Calculated properties

- ScAl3O6 (R-3): SevenNet-l3i5 (machine-learned potential) lowest optical phonon at the zone centre (negative if imaginary) 166.8 cm⁻¹
- fluorite-type barium chloride, +1.5% uniaxial deformation along [001]: LDA lowest optical phonon at the zone centre (negative if imaginary) 141.8 cm⁻¹, mean electronic relative permittivity 3.122
- RbTlF4 (P4/mbm): PET-MAD-S 1.6 (machine-learned potential) lowest optical phonon at the zone centre (negative if imaginary) -105.1 cm⁻¹
- SiGe (Pmma), -1% biaxial strain in the (010) plane: GGA-PBEsol lowest optical phonon at the zone centre (negative if imaginary) 89.62 cm⁻¹
- TiMoCo4 (F-43m): PET-OMat-S (machine-learned potential) lowest optical phonon at the zone centre (negative if imaginary) -75.05 cm⁻¹
- ordered Ba0.5Ca0.5H2 (Pmn21): PET-OMat-S (machine-learned potential) lowest optical phonon at the zone centre (negative if imaginary) 60.62 cm⁻¹
- Pd6SnGeSi (P-6): MACE-MPA-0 (machine-learned potential) lowest optical phonon at the zone centre (negative if imaginary) 46.21 cm⁻¹
- α-quartz germania, under 4.5 GPa pressure: GGA-PBEsol lowest optical phonon at the zone centre (negative if imaginary) 130.8 cm⁻¹
- Nb3Co3GeSi2 (P-6): MACE-MPA-0 (machine-learned potential) lowest optical phonon at the zone centre (negative if imaginary) 96.11 cm⁻¹
- WMo3S8 (Pmm2): GFN1-xTB (tight binding) (remark: doubtful: it relaxed to a cell whose proportions differ from the given one's by over 8%) lowest optical phonon at the zone centre (negative if imaginary) 21.60 cm⁻¹
- KAgO (F-43m): SevenNet-0 (machine-learned potential) lowest optical phonon at the zone centre (negative if imaginary) -57.97 cm⁻¹
- ZnHgSeTe (P3m1): GGA-PBE lowest optical phonon at the zone centre (negative if imaginary) 26.96 cm⁻¹